We ran MACE-MPA-0+D3(BJ) (machine-learned potential) on Sr2BiVO6 [I4/m] and found that its lowest optical phonon frequency at Γ (imaginary shown as negative) is -81.91 cm-1. We ran DFT-PBEsol on InAlPAs [P3m1] and found that its lowest optical phonon frequency at Γ (imaginary shown as negative) is 62.54 cm-1. We ran DFT-PBE on sinoite (Si2N2O) (-1% [100] uniaxial strain) and found that its lowest optical phonon frequency at Γ (imaginary shown as negative) is 171.3 cm-1. When CuAu-ordered InGaSb2 [P-4m2] is calculated with PET-OMat-S (machine-learned potential), the lowest optical phonon frequency at Γ (imaginary shown as negative) is 40.63 cm-1. We ran DFT-PBEsol on TaP [P-6m2] and found that its lowest optical phonon frequency at Γ (imaginary shown as negative) is 349.2 cm-1. When BaAg4PSb [R3m] is calculated with PET-MAD-S 1.6 (machine-learned potential), the lowest optical phonon frequency at Γ (imaginary shown as negative) is 16.34 cm-1. When HgZnSeTe [R3m] (-3% uniaxial strain along [0001], other dimensions held) is calculated with MACE-MPA-0 (machine-learned potential), the lowest optical phonon frequency at Γ (imaginary shown as negative) is 25.14 cm-1. When hexagonal diamond Si [P63/mmc] is calculated with DFT-PBEsol, the lowest optical phonon frequency at Γ (imaginary shown as negative) is 94.28 cm-1. When cubic ZrN ((001) plane strained biaxially by +1.5%) is calculated with MACE-MPA-0 (machine-learned potential), the lowest optical phonon frequency at Γ (imaginary shown as negative) is 382.8 cm-1. We ran SCAN on Li2NaSb [Fm-3m] (in the unit cell of Li2NaBi) (remark: doubtful) and found that its lowest optical phonon frequency at Γ (imaginary shown as negative) is 146.5 cm-1. When Ta4VCN4 [Cm] is calculated with PET-MAD-S 1.6 (machine-learned potential), the lowest optical phonon frequency at Γ (imaginary shown as negative) is 148.2 cm-1. When Y2BiO2 [I4/mmm] is calculated with DFT (r2SCAN), the lowest optical phonon frequency at Γ (imaginary shown as negative) is 58.61 cm-1. When zinc-blende SnGe ((001) plane strained biaxially by -1.5%) is calculated with GFN1-xTB (tight binding), the lowest optical phonon frequency at Γ (imaginary shown as negative) is 231.9 cm-1. We ran DFT-PBEsol on SnWTe8 [P422] (in the unit cell of TiWTe8) and found that its lowest optical phonon frequency at Γ (imaginary shown as negative) is -60.31 cm-1. When BaAl4 [I4/mmm] ((001) in-plane biaxial strain of +4.5%, no out-of-plane cell relaxation) is calculated with PET-MAD-S 1.6 (machine-learned potential), the lowest optical phonon frequency at Γ (imaginary shown as negative) is 92.71 cm-1. When In3GaN4 [Pm] (sheared by +1.2% between the [010] and [100] axes) is calculated with DFT-PBEsol, the lowest optical phonon frequency at Γ (imaginary shown as negative) is 84.17 cm-1.